DFT results

* (0001) face of β-Si3N4 bearing 6.0 NH2 and 6.0 NH per 100 Å², reaction N-SiH2(SiH3)* + NH3 → N-SiH2(NH2)* + SiH4 (co-reactant's ligand exchange; following N-H* + Si3H8 → N-SiH2(SiH3)* + SiH4; the grafted Si is bonded to one NH of the surface), 1.50 nm² cell: r2SCAN+rVV10 TS bond length of the new H-Si bond 2.53 Å, TS bond length of the new Si-N bond 1.86 Å, saddle-point distance R(N···H) of the bond broken in the reaction 1.04 Å, Si-Si distance at the transition state (a bond that the reaction breaks) 3.06 Å